Simulation summary

CsAgBr2 (P4/nmm) by GW (G₀W₀@PBEsol) -> calculated minimum direct energy gap 3.756 eV
Ti2AlC (R-3m) by r²SCAN -> electronic DOS in a window of about ±0.4 eV centered on the Fermi energy 0.389 states/eV per atom